DFT results

We ran DFT-HSE06 on a Ga dangling bond (backed by three As) with added H near the interface of HfO2 on GaAs(110) (0.9 Å inside GaAs from interface 1, the top GaAs (110) surface capped by HfO2) (remark: one site in one model; a lower structure may be missing; not checked against measurements) and found that its binding energy (positive if bound) relative to interstitial H 6.4 Å into the GaAs (Fermi level at the VBM of GaAs) is 0.62 eV, its binding energy (positive if bound) relative to interstitial H 6.4 Å into the GaAs (Fermi level at mid-gap of GaAs) is 1.87 eV and its binding energy (positive if bound) relative to interstitial H 6.4 Å into the GaAs (Fermi level at the CBM of GaAs) is 1.72 eV.